Computed values

Crystal, Space group, Case, Method, Calculated energy gap [eV]
barium iridium arsenide (BaIr2As2), I4/mmm, "(101) surface plane, 15.4 Å film", r2SCAN, 0.00
Au3InSbBi, P21/m, "(010) surface, 8.2 Å film", HSE06, 0.00
intermetallic ScTiCu4Al2 (110) surface, I41/amd, 4.3 Å film, PBEsol, 0.00
intermetallic Au3CuIn2Sn6 (10-10) surface, P-3m1, 11.4 Å film, PBEsol, 0.00